Simulation summary

According to HISS, Al on B's site in h-BN (P63/mmc) (net spin 0 μB at charge 0 and 1 μB at charge -1) (remark: one charge is never the lowest (negative U); such values missed their lab check) has a vertical photoionization energy (electron release from charge -1) of 2.54 eV and a vertical emission energy if radiative (hole capture at charge -1) of 3.72 eV. At the r2SCAN level, a vacancy on the O sublattice adjacent to a Sc substitutional on Hf in monoclinic hafnium dioxide (O site, CN = 3 (Hf), d_avg = 2.08 Å, M = 1 μB (q = 0), 0 μB (q = -1), metastable at q = -1) (remark: such energies were too low in their lab check) shows a vertical photoionization energy (electron release from charge -1) of 1.68 eV. At the HSE06 level, interstitial H in cubic yttrium(III) oxide (total magnetic moment 0 μB for q = +1 and 1 μB for q = 0) (remark: one charge is never the lowest (negative U); such energies were too low in their lab check) shows a vertical photoionization energy (electron release from charge 0) of 1.92 eV. According to HISS, Au on Hf's site in HfZrO4 (Pc) (net spin 0 μB at charge -3 and 1 μB at charge -4) (remark: it has rearranged away from the named sites; one charge is never the lowest (negative U); such values missed their lab check) has a vertical photoionization energy (electron release from charge -4) of 2.14 eV. At the HSE06 level, interstitial F adjacent to a N substitutional on O in α-quartz silicon dioxide (P3221) (total magnetic moment 0 μB for q = 0 and 1 μB for q = -1) (remark: a lower electronic state was found; such energies were too low in their lab check) shows a vertical photoionization energy (electron release from charge -1) of 6.94 eV and a vertical emission energy if radiative (hole capture at charge -1) of 0.88 eV. At the HSE06 level, a S substitutional on N adjacent to an O substitutional on N in GaN (gallium(III) nitride) (total magnetic moment 1 μB for q = +1 and 0 μB for q = 0) (remark: one charge is never the lowest (negative U); the pair isn't bound at some charges; such energies were too low in their lab check) shows a vertical photoionization energy (electron release from charge 0) of 1.59 eV and a vertical emission energy if radiative (hole capture at charge 0) of 1.62 eV. At the HSE06 level, a F substitutional on O in quartz-type germanium oxide (total magnetic moment 0 μB for q = +1 and 1 μB for q = 0) (remark: one charge is never the lowest (negative U); such energies were too low in their lab check) shows a vertical photoionization energy (electron release from charge 0) of 3.29 eV and a vertical emission energy if radiative (hole capture at charge 0) of 2.29 eV. According to r2SCAN, an Ag substitutional on In in bixbyite indium sesquioxide (In site, CN = 6 (O), d_avg = 2.19 Å, M = 0 μB (q = 0), 1 μB (q = -1)) (remark: such energies were too low in their lab check) has a vertical photoionization energy (electron release from charge -1) of 0.98 eV. According to r2SCAN, C on a lattice site adjacent to Bi on a lattice site in Si (silicon) (total magnetic moment 1 μB for q = 0 and 0 μB for q = -1) (remark: such energies were too low in their lab check) has a vertical photoionization energy (electron release from charge -1) of 0.15 eV and a vertical emission energy if radiative (hole capture at charge -1) of 0.62 eV. At the r2SCAN level, a Se substitutional on O in monoclinic gallia (O site, CN = 3 (Ga), d_avg = 1.91 Å, M = 1 μB (q = +3), 0 μB (q = +2)) (remark: one charge is never the lowest (negative U); the host also self-traps holes; such energies were too low in their lab check) shows a vertical photoionization energy (hole release from charge +3) of 1.15 eV. At the HISS level, a C substitutional on Al in AlN (aluminum nitride) (spin state with total moment 1 μB for defect charge -2 and 0 μB for defect charge -3, metastable form of the defect at charge -3) (remark: it has rearranged away from the named sites; one charge is never the lowest (negative U); such values missed their lab check) shows a vertical photoionization energy (electron release from charge -3) of 2.38 eV and a vertical emission energy if radiative (hole capture at charge -3) of 4.24 eV. At the DD-r²SCAN level, W on Ti's site in tetragonal SrTiO3 (I4/mcm) (net spin 0 μB at charge +2 and 1 μB at charge +1) (remark: depends on the cell's size; may include a distortion of the host itself; such values missed their lab check) shows a vertical photoionization energy (electron release from charge +1) of 1.16 eV and a vertical emission energy if radiative (hole capture at charge +1) of 2.60 eV. At the HISS level, Ti on Zr's site in monoclinic ZrO2 (P21/c) (net spin 1 μB at charge +1 and 0 μB at charge 0) (remark: the same atoms are lower as another defect; the host also self-traps holes; such values missed their lab check) shows a vertical photoionization energy (hole release from charge +1) of 2.47 eV. At the HSE06 level, W on In's site next to interstitial O in InGaZnO4 (P2/m) (with its cations ordered, on the In site with 6 O neighbours at a mean 2.19 Å, net spin 0 μB at charge +1 and 1 μB at charge 0, in a metastable form at charge +1) (remark: such energies were too low in their lab check) shows a vertical photoionization energy (electron release from charge 0) of 1.26 eV and a vertical emission energy if radiative (hole capture at charge 0) of 1.76 eV. At the r2SCAN level, interstitial H adjacent to Al on a lattice site in diamond (carbon) (total magnetic moment 1 μB for q = -1 and 0 μB for q = -2) (remark: the pair isn't bound at some charges; such energies were too low in their lab check) shows a vertical photoionization energy (electron release from charge -2) of 0.22 eV and a vertical emission energy if radiative (hole capture at charge -2) of 4.14 eV. According to r2SCAN, Ge on Ti's site in anatase TiO2 (I41/amd) (net spin 1 μB at charge +1 and 0 μB at charge 0) (remark: one charge would lose its carrier to a band; the host also self-traps holes; such energies were too low in their lab check) has a vertical photoionization energy (hole release from charge +1) of 1.01 eV.